{"compound": "SnCdNa2S4", "space_group": "I-4, #82", "system": "(1 0 0) surface, 6.4 Å film", "method": "DFT (PBEsol)", "mean distance to the nearest neighbour [Å]": 2.474, "distance between the film's outermost nuclei [Å]": 6.079, "shortest distance between two atoms [Å]": 2.337}
{"compound": "SnNiCu2O4", "space_group": "P2/m, #10", "system": "Co dopant on a Cu site (site 2 of 2), 6.25% Co", "method": "HSE06 hybrid DFT", "theoretical widest gap near the Fermi level [eV]": 1.212, "theoretical gap between filled and empty levels [eV]": 1.212, "net spin moment of the cell [μB]": 18, "largest spin moment on one atom [μB]": 2.010}
{"compound": "CoGe", "space_group": "Pnma, #62", "system": "(1 0 0) surface, 13.4 Å film", "method": "DFT (PBEsol)", "work function [eV]": 4.77}
{"compound": "Ga2Ni4ZrLa", "space_group": "P-6m2, #187", "system": "Fe dopant on a Ni site (10-fold site), 25% Fe", "method": "PBEsol+SOC", "density of states within about 0.4 eV of the Fermi level [states/eV per atom]": 0.949, "net spin moment of the cell [μB]": 1.985, "largest spin moment on one atom [μB]": 2.056, "largest orbital moment on one atom, in size [μB]": 0.087}
{"compound": "PbNiK2N6O12", "space_group": "Fm-3, #202", "system": "neutral K-site vacancy, 44-atom cell", "method": "r2SCAN meta-GGA", "net spin moment of the cell [μB]": 3, "largest spin moment on one atom [μB]": 1.293}
{"compound": "CrBa5N5", "space_group": "C2/m, #12", "system": "As dopant on a N site (site 1 of 3), 1 in 20", "method": "r2SCAN meta-GGA", "lattice constant a [Å]": 10.63, "lattice constant b [Å]": 11.80, "lattice constant c [Å]": 9.718, "mean distance from the doped site to its 6 nearest neighbours [Å]": 3.073, "change in volume per atom [%]": 4.352}
{"compound": "ReAcMgO6", "space_group": "P312, #149", "system": "(11-20) surface, 5.2 Å film", "method": "DFT (PBEsol)", "ionization potential [eV]": 6.25}
{"compound": "ordered Mg0.8Zn0.2Rh", "space_group": "P4/mmm, #123", "method": "MS-PBEl", "density of states within about 0.2 eV of the Fermi level [states/eV per atom]": 0.530}
{"compound": "Cs2CuAuBr6", "space_group": "I4/mmm", "system": "(100) surface, 11.3 Å film", "method": "r2SCAN meta-GGA", "ionization potential [eV]": 5.89}
{"compound": "Zr12Al5InN6", "space_group": "P-62m", "method": "r2SCAN meta-GGA", "density [g/cm³]": 5.961, "mean distance to the nearest neighbour [Å]": 2.447, "lattice constant a [Å]": 5.627, "lattice constant c [Å]": 14.51, "mean distance from In to its 12 nearest neighbours [Å]": 3.146, "mean distance from Al to its 12 nearest neighbours [Å]": 3.124}
{"compound": "ordered Mg2Sn0.5Si0.5O4", "space_group": "C2/m, #12", "system": "neutral Si-on-Mg antisite (4-fold site), 28-atom cell, from the pure elements", "method": "DFT-LDA", "remark": "doubtful: it includes the strain energy of another functional's geometry", "formation energy [eV]": 4.05}
{"compound": "Rh7Mg4As6", "space_group": "Im-3m, #229", "system": "Zn dopant on a Mg site, 1 in 8", "method": "optB88-vdW", "remark": "doubtful: it includes the strain energy of another functional's geometry", "substitution energy [eV]": 1.28}